DFT results

Task: estimate the GFN1-xTB (tight binding) result for 3R-niobium diselenide in R3m, #160 (remark: doubtful: it relaxed to a cell whose proportions differ from the given one's by over 8%; without LO-TO splitting).
Answer: maximum zone-center phonon frequency (no LO-TO splitting) 266 1/cm

Task: estimate the r2SCAN result for YPd in Cmcm.
Answer: volume 22.3 Å³ per atom

Task: estimate the r2SCAN+D3(BJ)-ATM result for Nb$_2$TiSi$_2$C$_5$ in P3m1, #156.
Answer: formation energy from the elements -0.15 eV/atom

Q: What does PET-OMAD-S (machine-learned potential) give for SnGeSi$_4$ in I$\bar{4}$m2, #119 (+2.4% shear strain between [110] and [001])?
A: The E(ε) − E(0) is 1.883 meV/atom and the shear component of the stress tensor is 1.114 GPa.

Task: estimate the r2SCAN result for TaNb2Ru2N5 in P3m1.
Answer: formation energy from the elements -0.37 eV/atom

Q: What does PBEsol give for CuRhRuNb in Pmmm, #47?
A: The electron-phonon resistivity at 300 K is 26.2 μΩ cm.

Q: What does PBEsol give for LaEr2Al in P4/mmm?
A: The average v$_F$ is 0.850 10⁵ m/s, the near-E$_F$ spin polarization is -73.42 % and the largest local spin magnetic moment μ$_{spin}$ is 2.503 μB.

Task: estimate the r2SCAN+D3(BJ)-ATM result for Cu$_2$SrSiS$_4$ in I$\bar{4}$2m, #121 (+2.4% biaxial strain in the (001) plane).
Answer: volume 19.6 Å³ per atom

Task: estimate the PBEsol result for BaLa3Pd in Pm-3m.
Answer: lowest optical phonon frequency at Γ (imaginary shown as negative) -44.13 1/cm

Task: estimate the PBEsol result for Nb$_2$Ta$_2$Zr$_3$HfGe$_4$ in C2, #5.
Answer: volume 18.1 Å³ per atom

Q: What does TM give for Pb$_2$Cd$_2$PSb$_3$ in C2, #5?
A: The formation energy from the elements is 0.21 eV/atom.

Q: What does PBEsol give for Al$_2$Co$_3$Hf in P4/mmm, #123?
A: The elastic constant C$_{33}$ is 278.0 GPa, the elastic constant C$_{44}$ is 94.06 GPa, the Hill-averaged Poisson ratio is 0.288, the isotropic aggregate V$_P$ is 5.816 km s⁻¹, the transverse sound velocity v$_t$ of the polycrystalline aggregate is 3.172 km s⁻¹ and the Debye temperature derived from elastic moduli is 453.5 K.

Q: What does LDA give for Ti$_3$Pb$_2$O$_8$ in C2/m, #12 (remark: doubtful: it includes the strain energy of another functional's geometry)?
A: The formation energy from the elements is -2.75 eV/atom.

Task: estimate the PBEsol result for InRh$_3$Mg$_3$ in R$\bar{3}$m, #166 (remark: without LO-TO splitting).
Answer: maximum zone-center phonon frequency (no LO-TO splitting) 325 1/cm

Q: What does r2SCAN give for TaTi$_2$LuO$_8$ in I$\bar{4}$m2, #119?
A: The theoretical lowest direct band-gap energy E$_{dir}$ is 3.188 eV.

Q: What does MS2 give for Mg$_7$CaSe$_8$ in F$\bar{4}$3m, #216?
A: The average electron effective mass is 0.23 m₀.